DFT results

We ran HSE06 on P on Se's site in zinc-blende ZnSe (F-43m) (charge -1) and found that its nearest-neighbor P–Zn distance (4 Zn atoms) is 2.30 Å and its P–Zn bond-stretching stiffness for each of the 4 Zn atoms closest to P is 6.9 eV/Å².